Simulation summary

ordered Mg0.5Cd0.5Si0.5Ge0.5O3 [R3, no. 146] by mBJ -> hole mass (harmonic mean over directions) 2.165 m_e
ordered GeS0.5Se0.5, two-dimensional structure, strained +2.4% along both in-plane axes by PBE -> hole mass (harmonic mean over directions) 0.506 m_e, energy relative to the unstrained cell 6.475 meV/atom, mean in-plane stress, positive in tension 0.977 N/m
cadmium fluoride, two-dimensional structure, strained +3% along both in-plane axes by PBE (remark: doubtful) -> hole mass (harmonic mean over directions) 3.013 m_e
lutetium niobate [P-4m2, no. 115] by optB86b-vdW -> hole mass (harmonic mean over directions) 1.476 m_e
FeNa2O3 [Cmc21, no. 36], biaxially strained by -0.5% in the (001) plane by revTPSS -> hole mass (harmonic mean over directions) 2.144 m_e, largest spin moment on one atom 2.743 μB
VCoSi [F-43m], -3% biaxial strain in the (001) plane, other dimensions held by r²SCAN -> hole mass (harmonic mean over directions) 0.653 m_e
Al2As4Ga4PSb [C2, no. 5], biaxially strained by -1% in the (001) plane by PBEsol -> hole mass (harmonic mean over directions) 0.127 m_e, energy relative to the unstrained cell 1.709 meV/atom, mean in-plane stress, positive in tension -1.126 GPa
GeSiS2Se2 [C2], -0.5% uniaxial strain along [001] by LDA (remark: doubtful) -> hole mass (harmonic mean over directions) 1.020 m_e